Simulation summary

rev-vdW-DF2 run on elementary step C2H4* → 2CH2* on the Mo(321) surface finished: length of the breaking C-C bond at the TS = 2.66 Å, magnitude of the imaginary frequency at the transition state in the rigid-slab approximation = 106 1/cm, net Bader charge of the adsorbate at the transition state = -1.39 e, ΔZPE‡ (forward) = -0.14 eV
transition-state theory on rev-vdW-DF2//r2SCAN+rVV10 run on clean Si(001)-(2×1) with one Sn atom in the nearest equivalent top-layer site not bonded to the reaction site, reaction SiH2Cl2(g) → SiHCl2* + H* (dissociative adsorption) at the two atoms of one dimer (bare Si and bare Si), surface supercell of 2.36 nm² (remark: r2SCAN+rVV10 missed its lab check on barriers) finished: base-10 logarithm of the per-site rate (s⁻¹, per free site) of barrier crossing from the gas at 1 Torr and 400 °C = 1.8, base-10 logarithm of the per-site rate (s⁻¹, per free site) of barrier crossing from the gas at 1 Torr and 600 °C = 1.8, base-10 logarithm of the per-site rate (s⁻¹, per free site) of barrier crossing from the gas at 1 Torr and 800 °C = 1.7, base-10 logarithm of the per-site rate (s⁻¹, per free site) of barrier crossing from the gas at 1 Torr and 1000 °C = 1.8, log10 k_ads→TS (k in s⁻¹) at 400 °C = 9.3, log10 k_ads→TS (k in s⁻¹) at 600 °C = 9.9
optB86b-vdW on r2SCAN geometries run on Al3Sc in Pm-3m, Fe on Sc's site, rich limits set by the pure elements or spontaneous vacancies, ignoring other compounds (remark: not checked against measurements) finished: E_sol(Fe), Al-rich, μ_Fe = E_bulk(Fe) = 0.54 eV, E_sol(Fe), Sc-rich, μ_Fe = E_bulk(Fe) = 2.46 eV
PBEsol + Landauer transport run on C2/m CuAl(010) / 4 atomic planes of hcp Ru(0001) / C2/m CuAl(010) junction, bottom/middle/top, surface cell ratio 1:11:1, ε_max = 3.5%, in-plane rotation of close-packed rows between adjacent crystals 5° (lower interface), 5° (upper interface) (remark: the same calculation in r2SCAN missed its lab check on sharp joins of pure metals; an idealized interface) finished: ASR (area-specific resistance) = 3.45 fΩ m², average probability of electron reflection = 68.7 %, Landauer G/A = 0.1988 ×10¹⁵ S/m²
DFT (r2SCAN) run on ZnO (P63mc) with Ga on 2.78% of the Zn sites (1.2×10²¹ cm⁻³), periodic array of neutral dopants, at the undoped r2SCAN lattice, no spin-orbit coupling (remark: not checked against measurements) finished: ratio of free-electron concentration to dopant concentration = 1
RPBE//rev-vdW-DF2 run on C2H4(a) → CH2CH(a) + H(a) on TiN(100)-N/Ti finished: transition-state level on the energy profile, with the gas-phase reactant as zero = 1.54 eV
DD-RSH-CAM run on BN in F-43m, Al at an interstitial site (remark: a lower state may be missing; the guest may have taken a host atom's site; this method missed its lab check) finished: ε(+3/+1) − Ev = 2.45 eV, Ec − ε(+3/+1) = 4.09 eV, ε(+1/0) − Ev = 4.06 eV, Ec − ε(+1/0) = 2.48 eV
r2SCAN on r2SCAN+rVV10 geometries run on bare Co(0001), adsorbed product of the step SiMe3* → SiMe2* + Me* (earlier: SiMe3(NMe2) dissociates at its bond to NMe2), coverage 1.19 per nm² (remark: the product may have lower forms) finished: WF after adsorption = 3.69 eV